First-principles data

crystal & space group & case & theory & remark & result \\
\hline
the aqueous equilibrium [TaO(OH)4(H2O)]⁻ + C9H7NO ⇌ [TaO(C9H6NO)(OH)3]⁻ + 2 H2O & - & ligand, in any protonation state: 8-hydroxyquinolinate & ωB97M-V/SMD//B3LYP-D4 with 12 explicit outer waters & not checked against measurements, and ωB97M-V/SMD's mean absolute error on binding constants is 2.5 log units & log10 of the equilibrium constant at 25 °C 10.1; standard Gibbs energy of reaction at 25 °C -57.4 kJ/mol \\
MeOH adsorbed on hydroxylated α-Al2O3(0001), with 5.1 terminal OH and 5.1 bridging OH per nm² & - & not dissociated, surface concentration 0.73E14 cm-2 & r2SCAN+rVV10 & a bond of the surface opens & net Bader charge on the adsorbate -0.02 e; vacuum level shift on adsorption -0.87 eV \\
wurtzite AlN & P63mc & Li on Al's site next to interstitial H, charge +1, Cs symmetry, local vibrational mode: the only one, mainly a stretch of N-H & PBEsol at r2SCAN's lattice & the ground state's spin is unsure & harmonic wavenumber 3416 cm-1 \\
an SnS-type monolayer of SnTe & - & at -2% strain along the armchair axis with the other axis held, in a form that is relaxed from a start with the two planes slid opposite ways, and the metals close together between the chalcogens, on the polar form's lattice & PBEsol & not checked against measurements; the gap closes, so it's sensitive to the k-mesh; it has no polar well & energy relative to the polar form 267.88 meV per 4-atom cell \\
terminal O atom attached to only one Si near the a-SiO2/monolayer MoS2 heterointerface & - & 2.4 Å into the amorphous SiO2 from interface 2, total charge 0, reaction: O-H → bare O + H on a nearby anion & r2SCAN+rVV10 + harmonic transition-state theory & one path at one site in one model; only H's modes are counted; no tunnelling; not checked against measurements & kinetic isotope effect on the forward rate, hydrogen over deuterium (at 125 °C) 3.0; kinetic isotope effect on the forward rate, hydrogen over deuterium (at 400 °C) 2.2; kinetic isotope effect on the reverse rate, hydrogen over deuterium (at 125 °C) 3.0; kinetic isotope effect on the reverse rate, hydrogen over deuterium (at 400 °C) 2.1 \\
the reaction H2* + Cl* → HCl* + H* on Al-terminated Al3Ta(110) precovered with 8.6 Cl per nm² & - & 1.4 nm² cell & harmonic transition-state theory on rev-vdW-DF2 & this method missed its lab check on clean surfaces' barriers; the surface itself rearranges; the layer rearranges into a lower form than its reference; the layer has a lower arrangement that the search missed; may include a further rebuilding of the surface & log10 of the backward rate constant in s⁻¹ (300 °C, per site at unit coverages) -2.3 \\
SiH(CH3)3 + SiF2 → CH3Si(CH3)2SiHF2 (insertion, gas phase) & - & - & transition-state theory with Eckart tunneling on CCSD(T)//ωB97X-D3(BJ) & the same calculation in ωB97M-V missed its lab check on rates; may be far slower at low pressure & log10 of the rate constant in cm³ molecule⁻¹ s⁻¹ (100 °C, high-pressure limit) -28.1; log10 of the rate constant in cm³ molecule⁻¹ s⁻¹ (200 °C, high-pressure limit) -25.1; log10 of the rate constant in cm³ molecule⁻¹ s⁻¹ (300 °C, high-pressure limit) -23.2; log10 of the rate constant in cm³ molecule⁻¹ s⁻¹ (400 °C, high-pressure limit) -21.8 \\
tetragonal SrTiO3 & I4/mcm & Re on Ti's site, charge +1, spin 1, about C1 symmetry & PBEsol on HSE06 geometries & some of the distortion may be the host's own & net spin on all the O atoms 0.55 electrons; net spin on all the Re atoms 0.99 electrons; net spin on all the Sr atoms 0.03 electrons; net spin on all the Ti atoms 0.43 electrons \\
SiH3SiHSiH3 adsorbed on Si-terminated NiSi2(111) precovered with 15.6 Ni per nm² & - & slab area 1.15 × 10⁻¹⁴ cm² per cell & RPBE//rev-vdW-DF2 & the same calculation in rev-vdW-DF2 missed its lab check on clean surfaces; the surface itself rearranges; an adsorbate has partly split; an adsorbed state may be short-lived & formation energy (against SiH4(g) and H2(g)) -1.31 eV; change in adsorption energy from the clean surface (positive if weaker) -1.29 eV \\
reaction Ir(CH2CHCHCH2)(Cp)* → Ir(cyclo[CCHCHCHCH])(CH2CHCHCH2)* + H* on Ir(211) & - & - & rev-vdW-DF2 & - & C-H distance in the transition state (breaking bond) 1.53 Å; magnitude of the transition state's imaginary frequency (rigid slab) 870 cm-1; net Bader charge on the adsorbate in the transition state -0.25 e; zero-point correction to the forward barrier -0.15 eV \\
H interstitial in amorphous In-Si-Zn-O (In:Si:Zn = 3:1:2) & - & site-averaged & HISS & a learned potential made the glass; not checked against measurements; in r2SCAN it would probably ionise first at some sites; a larger cell would probably lower r2SCAN's barrier at some sites & lowest single-hop barrier (charge -1, from H on metal to a hydroxyl) 1.25 eV \\
gas-phase dissociative ionization e⁻ + Hf(SiH3)(NMe2)3 → Hf(NMe2)3⁺ + SiH3 + 2 e⁻ & - & - & PBE0-D3(BJ)//ωB97X-D3(BJ) & not checked against measurements & thermochemical threshold energy at 0 K 8.30 eV \\